DFT results

an N dangling bond (backed by two Si) with added H near the interface of Si3N4 on the polar faces of GaN (3.4 Å into the amorphous Si3N4 from interface 2, the N face, (000-1), of GaN against Si3N4) was studied in DFT-r2SCAN (remark: one site in one model; a lower structure may be missing; a form with H as a separate proton is probably lower; not checked against measurements), where its hydrogen binding energy relative to the interstitial 1.8 Å inside amorphous Si3N4, with the Fermi level at the GaN valence band maximum (positive if bound) equals -0.96 eV.